We ran HSE06 on r2SCAN geometries on an O atom (bonded to 1 Ga and 2 Zn; 2.62 Å from the defect) at an O vacancy (charge +2; the missing O was bonded to 2 In and 2 Zn; nearest metals Zn at 1.9 Å, Zn at 2.3 Å, In at 2.3 Å, In at 3.0 Å and Zn at 3.3 Å) in low-density amorphous InGaZnO4 (4.75 g/cm³) (remark: such values missed their lab check; a learned potential made the glass; the structure isn't a minimum in HSE06; includes a lasting rearrangement of the glass) and found that its quadrupole coupling C_Q of ¹⁷O is 5.72 MHz.